First-principles data

We ran PBEsol on a supported Pt_4 cluster on bare θ-TaN(0001), Ta-terminated (most stable 3D or vertical isomer) and found that its shortest Pt-Pt internuclear distance in the cluster is 2.58 Å, its shortest interatomic distance to Ta in the surface is 2.56 Å, its Q_Bader of the cluster is -2.68 e, its Hirshfeld net spin population N↑ − N↓ of the cluster is 0.0 μB and its cluster adhesion energy referenced to the unrelaxed gas-phase cluster in its supported shape (positive means bound) is 17.76 eV.
When Pt cluster with 3 atoms on Cu(100) (most stable 3D or vertical isomer) is calculated with r²SCAN+rVV10, the shortest Pt-Pt internuclear distance in the cluster is 2.48 Å, the shortest interatomic distance to Cu in the surface is 2.45 Å, the Q_Bader of the cluster is -0.89 e, the Hirshfeld net spin population N↑ − N↓ of the cluster is 0.9 μB and the cluster adhesion energy referenced to the unrelaxed gas-phase cluster in its supported shape (positive means bound) is 7.68 eV.
We ran r²SCAN+rVV10 on Pt cluster with 5 atoms on Mo(110) (most stable flat-lying geometry) and found that its shortest Pt-Pt internuclear distance in the cluster is 2.70 Å, its shortest interatomic distance to Mo in the surface is 2.51 Å, its Q_Bader of the cluster is -3.56 e, its Hirshfeld net spin population N↑ − N↓ of the cluster is 0.0 μB and its cluster adhesion energy referenced to the unrelaxed gas-phase cluster in its supported shape (positive means bound) is 25.34 eV.
We ran r²SCAN+rVV10 on Pt 2-atom cluster on dimerized Si(100)-(2×1) carrying a single H on every dimer atom (most stable structure found, including reactions with the surface) (remark: it reacts with the surface, and a lower structure may well be missing) and found that its shortest Pt-Pt internuclear distance in the cluster is 2.65 Å, its shortest interatomic distance to Si in the surface is 2.27 Å, its Q_Bader of the cluster is -2.45 e, its Hirshfeld net spin population N↑ − N↓ of the cluster is 0.0 μB and its cluster adhesion energy referenced to the unrelaxed gas-phase cluster in its supported shape (positive means bound) is 7.88 eV.
We ran r²SCAN+rVV10 on a 5-atom Pt cluster on graphene (lowest flat-lying form) (remark: the flat form may be barely stable, or a saddle) and found that its shortest Pt-Pt internuclear distance in the cluster is 2.49 Å, its shortest interatomic distance to C in the surface is 2.19 Å, its Q_Bader of the cluster is 0.12 e, its Hirshfeld net spin population N↑ − N↓ of the cluster is 0.0 μB and its cluster adhesion energy referenced to the unrelaxed gas-phase cluster in its supported shape (positive means bound) is 1.34 eV.
We ran r²SCAN+rVV10 on Pt cluster with 5 atoms on Ru(0001) (most stable flat-lying geometry) and found that its shortest Pt-Pt internuclear distance in the cluster is 2.65 Å, its shortest interatomic distance to Ru in the surface is 2.56 Å, its Q_Bader of the cluster is -1.41 e, its Hirshfeld net spin population N↑ − N↓ of the cluster is 0.0 μB and its cluster adhesion energy referenced to the unrelaxed gas-phase cluster in its supported shape (positive means bound) is 16.18 eV.